Formula	System	Method	Remark	Core-level Hf 4f7/2 binding energy (from the vacuum level of the adsorbate-free surface, calibrated to one measured line) [eV]
fluorinated (-111) surface of monoclinic HfO2 with 18.3 F atoms per nm²	surface Hf atom (bonded to 4 F and 4 O; 2.3 Å below the adsorbate-free surface's top heavy atom) beside intact adsorbed BF3, adsorbate coverage of 0.76 per nm²	r2SCAN ΔSCF on r2SCAN+rVV10 geometries	its lab check passed, but had no case like this; the surface is metastable, as it has a lower form; its calibration, in a metal, may not carry over; a bond of the surface opens; less sure for a transition metal in a compound	25.13